Compound & Case & Functional & Density of states within about 0.2 eV of the Fermi level [states/eV per atom] \\
\hline
D019 InTi3 & uniaxial strain ∥ [1-100]: +1%, transverse dimensions constant & r2SCAN-L & 0.948 \\